{"formula": "BIr₂NiSc", "sg": "P4/mmm", "xc": "DFT (r2SCAN)", "lattice parameter along the a axis [Å]": 4.111, "c lattice constant [Å]": 3.909, "calculated density [g/cc]": 12.54, "⟨dNN⟩ [Å]": 2.171}
{"formula": "ordered AuCd₀.₅Zn₁.₅Al₀.₅Ga₀.₅S₄", "sg": "P1", "xc": "DFT (r2SCAN)", "εs": 9.4}
{"formula": "ordered ReS₁.₅Se₀.₅", "sg": "Pm", "xc": "r²SCAN+rVV10", "cell volume per atom [Å³ per atom]": 18.5}
{"formula": "PdNiAuIn", "sg": "Pmmm", "case": "-1% biaxial strain in the (001) plane", "xc": "OFR2", "cell volume per atom [Å³ per atom]": 15.2}